First-principles data

[DFT (PBEsol)] Nb (niobium metal), slab model of the (001) surface, ca. 10 Å thick, outermost niobium exchanged for tantalum: average DOS within approximately ±0.2 eV of the Fermi level = 0.885 states/eV per atom
[DFT (PBE)] hcp Sc in P63/mmc, (0001) surface, 10.3 Å film: average DOS within approximately ±0.2 eV of the Fermi level = 2.736 states/eV per atom
[optB88-vdW] beta-brass (ZnCu), (110) surface plane, thickness t = 6.2 Å: average DOS within approximately ±0.2 eV of the Fermi level = 0.364 states/eV per atom
[DFT (PBEsol)] AgLi, slab model of the (110) surface, ca. 13 Å thick, outermost lithium exchanged for zirconium (remark: doubtful): average DOS within approximately ±0.2 eV of the Fermi level = 0.621 states/eV per atom
[DFT (PBE)] GaInNAs in P3m1: average DOS within approximately ±0.2 eV of the Fermi level = 0.344 states/eV per atom
[DFT (PBEsol)] V (vanadium metal), slab model of the (110) surface, approximately 11 Å thick: average DOS within approximately ±0.2 eV of the Fermi level = 1.553 states/eV per atom
[DFT (PBE)] PdNi3, (110) film, about 8 Å thick ({111} on the underlying cubic axes), with Pt for the outermost Pd: average DOS within approximately ±0.2 eV of the Fermi level = 1.704 states/eV per atom, DOS spin polarization near E_F = -78.93 %, largest single-site spin moment (m_max) = 0.769 μB
[revPBE] ordered W₀.₅Mo₀.₅Te₂ in Pmn2₁, two-dimensional (2D) nanosheet, number of layers: 2: average DOS within approximately ±0.2 eV of the Fermi level = 0.220 states/eV per atom
[DFT (PBEsol)] TaGe₂ (tantalum digermanide) in Fddd, (001) surface plane, thickness t = 6.7 Å: average DOS within approximately ±0.2 eV of the Fermi level = 0.949 states/eV per atom
[optB88-vdW] Ti6CN5 in C2/m, (010) surface, 9.0 Å film: average DOS within approximately ±0.2 eV of the Fermi level = 0.425 states/eV per atom
[DFT (PBE)] ordered Hf₀.₅Zr₀.₅N in P-6m2: average DOS within approximately ±0.2 eV of the Fermi level = 0.256 states/eV per atom
[DFT (PBE)] TiGeSi in C2/c, (001) surface plane, thickness t = 6.5 Å: average DOS within approximately ±0.2 eV of the Fermi level = 0.978 states/eV per atom
[r2SCAN meta-GGA] HfSTe in P3m1, sheet, 3 layers: average DOS within approximately ±0.2 eV of the Fermi level = 0.149 states/eV per atom
[DFT (PBE)] Li5Al4 in P-3m1, (10-10) surface, 7.7 Å film: average DOS within approximately ±0.2 eV of the Fermi level = 0.344 states/eV per atom
[r2SCAN meta-GGA] Hf2TiCN2 in Imm2: average DOS within approximately ±0.2 eV of the Fermi level = 0.312 states/eV per atom
[DFT (PBE)] Pb₃Mg in P-6m2, (11-20) surface plane, thickness t = 5.3 Å (remark: doubtful): average DOS within approximately ±0.2 eV of the Fermi level = 0.492 states/eV per atom